DFT results

## Cd2LaPt (space group Cmcm)
GAM results
density of states N(E) averaged over approximately E$_F$ ± 0.2 eV: 0.453 states/eV per atom